DFT results

SCAN run on TlCl (thallium(I) chloride) (Fm3̄m, No. 225) (remark: doubtful: it includes the strain energy of another functional's geometry) finished: ΔEf = -1.11 eV per atom; vs observed: TlCl (Pm-3m): formation enthalpy -205.2 kJ/mol (298 K)